## gaseous Si(CF3)2, name: bis(trifluoromethyl)silicon
binary-encounter-Bethe (BEB) theory on Hartree-Fock orbitals with an ωB97M-V threshold results
remark: not checked against measurements
maximum total electron-impact ionization cross section: 10.8 Å²
E(σ_max) for electron-impact ionization: 112 eV

## gaseous SnBr, name: tin monobromide
binary-encounter-Bethe (BEB) theory on Hartree-Fock orbitals with an ωB97M-V threshold results
remark: not checked against measurements
maximum total electron-impact ionization cross section: 9.09 Å²
E(σ_max) for electron-impact ionization: 50 eV

## gaseous AlMePh, name: methyl(phenyl)aluminium
binary-encounter-Bethe (BEB) theory on Hartree-Fock orbitals with an ωB97M-V threshold results
remark: not checked against measurements
maximum total electron-impact ionization cross section: 19.0 Å²
E(σ_max) for electron-impact ionization: 68 eV

## gaseous Ta(NMe2), name: (dimethylamido)tantalum
binary-encounter-Bethe (BEB) theory on Hartree-Fock orbitals with an ωB97M-V threshold results
remark: not checked against measurements; its ionization threshold is unsure; Hartree-Fock's electronic state may differ from DFT's
maximum total electron-impact ionization cross section: 14.1 Å²
E(σ_max) for electron-impact ionization: 64 eV

## gaseous RhCp(C2Me2)(CO), name: (2-butyne)(carbonyl)(cyclopentadienyl)rhodium
binary-encounter-Bethe (BEB) theory on Hartree-Fock orbitals with an ωB97M-V threshold results
remark: not checked against measurements; Hartree-Fock's electronic state may differ from DFT's
maximum total electron-impact ionization cross section: 28.1 Å²
E(σ_max) for electron-impact ionization: 78 eV

## gaseous HfCl2(OMe)2, name: dichlorodimethoxohafnium
binary-encounter-Bethe (BEB) theory on Hartree-Fock orbitals with an ωB97M-V threshold results
remark: not checked against measurements; Hartree-Fock's electronic state may differ from DFT's
maximum total electron-impact ionization cross section: 18.1 Å²
E(σ_max) for electron-impact ionization: 79 eV

## gaseous RuMeF2, name: difluoro(methyl)ruthenium
binary-encounter-Bethe (BEB) theory on Hartree-Fock orbitals with an ωB97M-V threshold results
remark: not checked against measurements; Hartree-Fock's electronic state may differ from DFT's
maximum total electron-impact ionization cross section: 8.94 Å²
E(σ_max) for electron-impact ionization: 99 eV

## gaseous B(OEt)2, name: diethoxoboron
binary-encounter-Bethe (BEB) theory on Hartree-Fock orbitals with an ωB97M-V threshold results
remark: not checked against measurements
maximum total electron-impact ionization cross section: 14.9 Å²
E(σ_max) for electron-impact ionization: 82 eV

## gaseous AlMeBr, name: bromo(methyl)aluminium
binary-encounter-Bethe (BEB) theory on Hartree-Fock orbitals with an ωB97M-V threshold results
remark: not checked against measurements
maximum total electron-impact ionization cross section: 10.5 Å²
E(σ_max) for electron-impact ionization: 60 eV

## gaseous MoF(NH2), name: amidofluoromolybdenum
binary-encounter-Bethe (BEB) theory on Hartree-Fock orbitals with an ωB97M-V threshold results
remark: not checked against measurements; Hartree-Fock's electronic state may differ from DFT's
maximum total electron-impact ionization cross section: 8.34 Å²
E(σ_max) for electron-impact ionization: 84 eV

## gaseous Rh(MeCp), name: (methylcyclopentadienyl)rhodium
binary-encounter-Bethe (BEB) theory on Hartree-Fock orbitals with an ωB97M-V threshold results
remark: not checked against measurements; Hartree-Fock's electronic state may differ from DFT's
maximum total electron-impact ionization cross section: 20.1 Å²
E(σ_max) for electron-impact ionization: 73 eV

## gaseous MoSF2, name: difluorosulfidomolybdenum
binary-encounter-Bethe (BEB) theory on Hartree-Fock orbitals with an ωB97M-V threshold results
remark: not checked against measurements; Hartree-Fock's electronic state may differ from DFT's
maximum total electron-impact ionization cross section: 8.92 Å²
E(σ_max) for electron-impact ionization: 88 eV

## gaseous RuBr2(CO), name: dibromo(carbonyl)ruthenium
binary-encounter-Bethe (BEB) theory on Hartree-Fock orbitals with an ωB97M-V threshold results
remark: not checked against measurements; Hartree-Fock's electronic state may differ from DFT's
maximum total electron-impact ionization cross section: 14.4 Å²
E(σ_max) for electron-impact ionization: 72 eV

## gaseous In(NMe2)2, name: bis(dimethylamido)indium
binary-encounter-Bethe (BEB) theory on Hartree-Fock orbitals with an ωB97M-V threshold results
remark: not checked against measurements; its ionization threshold is unsure
maximum total electron-impact ionization cross section: 20.0 Å²
E(σ_max) for electron-impact ionization: 76 eV

## gaseous As(SH)3, name: tris(sulfanyl)arsine
binary-encounter-Bethe (BEB) theory on Hartree-Fock orbitals with an ωB97M-V threshold results
remark: not checked against measurements
maximum total electron-impact ionization cross section: 15.6 Å²
E(σ_max) for electron-impact ionization: 60 eV

## gaseous NbCl5(NH3), name: amminepentachloroniobium
binary-encounter-Bethe (BEB) theory on Hartree-Fock orbitals with an ωB97M-V threshold results
remark: not checked against measurements; Hartree-Fock's electronic state may differ from DFT's
maximum total electron-impact ionization cross section: 21.4 Å²
E(σ_max) for electron-impact ionization: 74 eV

## gaseous B(OH)3, name: trihydroxyborane
binary-encounter-Bethe (BEB) theory on Hartree-Fock orbitals with an ωB97M-V threshold results
remark: not checked against measurements
maximum total electron-impact ionization cross section: 6.72 Å²
E(σ_max) for electron-impact ionization: 97 eV

## gaseous Mo(EtCp)2H, name: bis(ethylcyclopentadienyl)hydridomolybdenum
binary-encounter-Bethe (BEB) theory on Hartree-Fock orbitals with an ωB97M-V threshold results
remark: not checked against measurements; Hartree-Fock's electronic state may differ from DFT's
maximum total electron-impact ionization cross section: 38.1 Å²
E(σ_max) for electron-impact ionization: 72 eV

## gaseous MoCp2Me2, name: bis(cyclopentadienyl)dimethylmolybdenum
binary-encounter-Bethe (BEB) theory on Hartree-Fock orbitals with an ωB97M-V threshold results
remark: not checked against measurements; Hartree-Fock's electronic state may differ from DFT's
maximum total electron-impact ionization cross section: 34.1 Å²
E(σ_max) for electron-impact ionization: 72 eV

## gaseous Zr(vinyl)(OMe)3, name: trimethoxo(vinyl)zirconium
binary-encounter-Bethe (BEB) theory on Hartree-Fock orbitals with an ωB97M-V threshold results
remark: not checked against measurements; Hartree-Fock's electronic state may differ from DFT's
maximum total electron-impact ionization cross section: 21.6 Å²
E(σ_max) for electron-impact ionization: 82 eV

## gaseous Ca(allyl), name: (allyl)calcium
binary-encounter-Bethe (BEB) theory on Hartree-Fock orbitals with an ωB97M-V threshold results
remark: not checked against measurements
maximum total electron-impact ionization cross section: 12.7 Å²
E(σ_max) for electron-impact ionization: 52 eV

## gaseous Ge(NMe2)2, name: bis(dimethylamido)germanium
binary-encounter-Bethe (BEB) theory on Hartree-Fock orbitals with an ωB97M-V threshold results
remark: not checked against measurements
maximum total electron-impact ionization cross section: 19.1 Å²
E(σ_max) for electron-impact ionization: 72 eV

## gaseous Mo(NtBu)Me2, name: (tert-butylimido)dimethylmolybdenum
binary-encounter-Bethe (BEB) theory on Hartree-Fock orbitals with an ωB97M-V threshold results
remark: not checked against measurements; Hartree-Fock's electronic state may differ from DFT's
maximum total electron-impact ionization cross section: 23.2 Å²
E(σ_max) for electron-impact ionization: 74 eV

## gaseous CHF2Br, name: bromodifluoromethane
binary-encounter-Bethe (BEB) theory on Hartree-Fock orbitals with an ωB97M-V threshold results
remark: not checked against measurements
maximum total electron-impact ionization cross section: 7.41 Å²
E(σ_max) for electron-impact ionization: 86 eV